Calculated properties

the gas-phase dissociative electron attachment e⁻ + NiH(iPr-amd) → NiH⁻ + iPr-amd, iPr-amd: N,N'-diisopropylacetamidinato by PBE0-D3(BJ)//ωB97X-D3(BJ) (remark: not checked against measurements; a ground state's spin is unsure) → thermochemical reaction threshold ΔE(0 K) 2.55 eV
dissociative electron attachment to gas-phase La(NCO)3 forming NCO⁻ and La(NCO)2 by CCSD(T)//ωB97X-D3(BJ) (remark: not checked against measurements) → thermochemical reaction threshold ΔE(0 K) 1.67 eV
gas-phase dissociative electron attachment e⁻ + NiH(dmamp) → Ni(dmamp)⁻ + H, dmamp: 1-dimethylamino-2-methyl-2-propoxo by r2SCAN-D4//ωB97X-D3(BJ) (remark: not checked against measurements; a ground state's spin is unsure) → thermochemical reaction threshold ΔE(0 K) 2.51 eV
the gas-phase dissociative ionization e⁻ + NiMe2(cod) → NiMe2⁺ + cod + 2 e⁻, cod: 1,5-cyclooctadiene by r2SCAN-D4//ωB97X-D3(BJ) (remark: not checked against measurements) → thermochemical reaction threshold ΔE(0 K) 9.69 eV
gas-phase ion-pair formation e⁻ + NbF5(OMe2) → NbF4(OMe2)⁺ + F⁻ + e⁻ by r2SCAN-D4//ωB97X-D3(BJ) (remark: not checked against measurements) → thermochemical reaction threshold ΔE(0 K) 9.09 eV
dissociative electron ionisation of isolated Nb(CF3)Cl4 to Nb(CF3)Cl3⁺ + Cl + 2e⁻ (cation rearranged) by r2SCAN-D4//ωB97X-D3(BJ) (remark: not checked against measurements) → thermochemical reaction threshold ΔE(0 K) 11.19 eV
gas-phase dissociative ionization e⁻ + Ti(CH2tBu)Cl3 → TiCl3 + CH2tBu⁺ (rearranged) + 2 e⁻ by r2SCAN-D4//ωB97X-D3(BJ) (remark: not checked against measurements) → thermochemical reaction threshold ΔE(0 K) 8.67 eV
gas-phase dissociative electron attachment e⁻ + Hf(NHtBu)(OMe)3 → Hf(OMe)3 + NHtBu⁻ by ωB97M-V//ωB97X-D3(BJ) (remark: not checked against measurements) → thermochemical reaction threshold ΔE(0 K) 3.62 eV